Calculated properties

PBE run on HfZrSnS6, freestanding sheet, -1.2% biaxial strain in its plane finished: conduction band minimum below the vacuum level = 5.8 eV
PBE run on MoS2, freestanding sheet finished: conduction band minimum below the vacuum level = 4.3 eV
PBE run on WTe2, sheet finished: conduction band minimum below the vacuum level = 3.6 eV
LDA run on ZrSn3S8, freestanding sheet, -2.4% biaxial strain in its plane finished: conduction band minimum below the vacuum level = 6.1 eV
RPBE run on SnSe2, freestanding sheet, +0.5% biaxial strain in its plane finished: conduction band minimum below the vacuum level = 4.9 eV
HSE06@PBE run on In2BiSbSe3Te3, freestanding sheet (remark: doubtful) finished: conduction band minimum below the vacuum level = 4.9 eV
revPBE+D3(BJ) run on BP, freestanding sheet finished: conduction band minimum below the vacuum level = 4.2 eV
r2SCAN run on ordered Zr0.5Ti0.5SnS4, freestanding sheet, +0.75% biaxial strain in its plane finished: conduction band minimum below the vacuum level = 5.8 eV
r2SCAN run on GeS, sheet, +0.75% biaxial strain in its plane finished: conduction band minimum below the vacuum level = 3.3 eV
PBEsol run on InGaS2, sheet (remark: doubtful) finished: conduction band minimum below the vacuum level = 4.5 eV
revTPSS run on ordered GaSe0.5S0.5, freestanding sheet, +1% uniaxial strain along a shortest lattice vector (remark: doubtful) finished: conduction band minimum below the vacuum level = 3.9 eV
rev-vdW-DF2 run on ordered MoS0.5Se1.5, freestanding sheet, +4% uniaxial strain along a shortest lattice vector (remark: doubtful) finished: conduction band minimum below the vacuum level = 4.0 eV
PBEsol run on GeSe, freestanding sheet, +3% biaxial strain in its plane finished: conduction band minimum below the vacuum level = 3.6 eV
PBE run on SnSe, sheet, +1% biaxial strain in its plane (remark: doubtful: the k-points may have missed a band edge, or a crossing of bands) finished: conduction band minimum below the vacuum level = 3.4 eV
HSE06@PBE run on ordered MoS1.5Se0.5, freestanding sheet, -2.4% biaxial strain in its plane (remark: doubtful) finished: conduction band minimum below the vacuum level = 3.8 eV
PBEsol run on Bi3SbS6, freestanding sheet (remark: doubtful) finished: conduction band minimum below the vacuum level = 5.3 eV
HSEsol run on ordered GeS0.5Se0.5, freestanding sheet, +2% biaxial strain in its plane finished: conduction band minimum below the vacuum level = 3.3 eV
LDA run on Zr2SSe3, sheet finished: conduction band minimum below the vacuum level = 5.8 eV
HSE06 run on Zr2SnPtS8, freestanding sheet finished: conduction band minimum below the vacuum level = 5.3 eV
HSE06@PBE run on ordered Hf0.5Zr0.5Se2, freestanding sheet finished: conduction band minimum below the vacuum level = 4.7 eV
HSE06 run on AlI3, freestanding sheet, +1% biaxial strain in its plane finished: conduction band minimum below the vacuum level = 3.5 eV
r2SCAN run on BiSbSeTe2, freestanding sheet, +1.5% uniaxial strain in its plane, at right angles to a shortest lattice vector finished: conduction band minimum below the vacuum level = 4.5 eV
HSE06 run on BiSbSe2Te, freestanding sheet (remark: doubtful) finished: conduction band minimum below the vacuum level = 4.6 eV
PBE run on TiPt2S2Se4, sheet, +2% uniaxial strain along a shortest lattice vector, other dimensions held (remark: doubtful) finished: conduction band minimum below the vacuum level = 4.9 eV